Within HSE06, a Si atom (bonded to 3 O at 1.54 to 1.55 Å; 0.0 Å from the defect's centre; 5.7 Å into the amorphous SiO2 from the interface) at a Si dangling bond (backed by three O) (charge +1; 5.7 Å into the amorphous SiO2 from the interface) in a stack of nitrided SiO2/Si(110) (remark: one small model of the interface) is found to have an IAO atomic charge of silicon in the electronic ground state of 1.92 e.
A Si atom (bonded to 3 O at 1.61 to 1.64 Å and 1 Si at 2.57 Å; 1.3 Å from the defect's centre; 4.6 Å into the amorphous SiO2 from the interface at the Si face (0001) of 4H-SiC) at an O vacancy (charge 0; 4.6 Å into the amorphous SiO2 from the interface at the Si face (0001) of 4H-SiC) in a stack of SiO2/4H-SiC structure (polar faces) after nitridation was studied in HSE06 (remark: one small model of the interface), where its IAO atomic charge of silicon in the electronic ground state equals 1.38 e.